Computed values

A surface W atom (bonded to H and 10 W, and to C of the adsorbate; level with the adsorbate-free surface's top heavy atom) beside intact adsorbed acetylacetone (enol) on bare W(110) (coverage 0.88 per nm²) was studied in PBEsol ΔSCF on r2SCAN+rVV10 geometries (remark: its lab check passed, but had no case like this), where its W 4f7/2 binding energy (referenced to the Fermi level, calibrated to one measured line) equals 31.30 eV and its EB(W 4f7/2) − EB(substrate W 4f7/2) equals -0.10 eV.